Computed values

With r²SCAN+rVV10 with HSE06 band edges, we obtain for 1L-MoSe2 on a VS2 electrode (remark: this method failed a lab check: a barrier's change between two contacts, against spectra) an E_c − E_F at the interface of 1.48 eV and an E_F − E_v at the interface of 0.327 eV.
Calculations on Im-3m W(110) on C2/m Ca3V2O8(11-2) with r²SCAN+rVV10 (remark: this method failed a lab check: work of separation) yield an interface separation energy of 1.88 J m⁻².
Calculations on CdIn2GeN4 (#31) with r2SCAN yield a cell volume per atom of 14.3 Å^3/atom.
Calculations on the Hf2Si(001) [I4/mcm]/LaSb(100) [Fm-3m] interface with r²SCAN+rVV10 yield an interface separation energy of 2.21 J m⁻², a shortest interfacial contact distance of 3.25 Å and a Φ(film) − Φ(substrate) of 0.434 eV.
With r²SCAN+rVV10, we obtain for the TiB2(10-12) [P6/mmm]/AgGaTe2(110) [I-42d] interface (remark: this method failed a lab check: work of separation) an interface separation energy of 2.15 J m⁻².
Calculations on the KF(100) [Fm-3m]/SrO(100) [Fm-3m] interface, coincidence cell 2 with r²SCAN+rVV10 yield an interface separation energy of 0.269 J m⁻², a shortest interfacial contact distance of 2.79 Å and an interface dipole potential step ΔV of -0.635 eV.
Calculations on the In(001) [I4/mmm]/WSi2(001) [I4/mmm] interface, coincidence cell 2 with r²SCAN+rVV10 yield an interface separation energy of 1.74 J m⁻², a shortest interfacial contact distance of 2.65 Å and a Φ(film) − Φ(substrate) of -0.723 eV.
Calculations on BaTa2Nb2O6 (barium tantalum niobium oxide) (#123) with r2SCAN yield a modulus of rigidity of 131 GPa and a Young's modulus E of 328 GPa.
Calculations on R-3m RbHoSe2(11-20) on Pnnm InS(010), fit 2 with r²SCAN+rVV10 with HSE06 band edges (remark: 4f levels left out) yield a hole barrier from the film into the substrate of 0.530 eV and an electron barrier from the substrate into the film of 1.21 eV.
With r²SCAN+rVV10 with HSE06 band edges, we obtain for an YOBr/PtO2 van der Waals heterostructure an electron barrier from the bottom layer into the top layer of 2.65 eV.
Calculations on the Cs2PtCl6(111) [Fm-3m]/InN(0001)A [P63mc] interface with r²SCAN+rVV10 yield an interface separation energy of 0.774 J m⁻² and a shortest interfacial contact distance of 1.73 Å.
Calculations on Fm-3m PbSe(100) on Pa-3 RuSe2(100) with r²SCAN+rVV10 with HSE06 band edges yield a hole barrier from the film into the substrate of 0.557 eV and an electron barrier from the substrate into the film of -0.359 eV.
With r²SCAN+rVV10, we obtain for Fm-3m Cu(100) on P-4m2 Ga2AsP(100) [zincblende (110)], fit 2 a shortest interfacial contact distance of 2.27 Å and an interface dipole potential step ΔV of -0.0654 eV.
Calculations on La8PtGe5 (lanthanum platinum germanide) (#82) with r2SCAN (remark: the crystal is unstable) yield an energy released on reaction with solid magnesium of 0.85 eV per Mg atom.
With HSE06 with spin–orbit coupling, we obtain for the ZnCdSe (Zn content 56.25%)/MgSe heterojunction grown on InP(001) an electron barrier from the first layer into the second layer of 0.884 eV, a hole barrier from the first layer into the second layer of 0.864 eV, a theoretical band gap E_g of the first layer of 1.78 eV and a theoretical band gap E_g of the second layer of 3.52 eV.
Calculations on an AlInP2(100) [P-4m2] [zincblende (110)]/SrZrO3(001) [Pnma] heterostructure with r²SCAN+rVV10 with HSE06 band edges yield a hole barrier from the film into the substrate of 3.21 eV and an electron barrier from the substrate into the film of 0.0959 eV.